Computed values

Calculations on diffusion of the pair of substitutional Al and a vacancy on Ni sites along the (011) twin boundary in MnP-type NiSi with DFT-r2SCAN (remark: not checked against measurements) yield a segregation energy from the same defect in bulk NiSi (negative if bound) of -0.75 eV.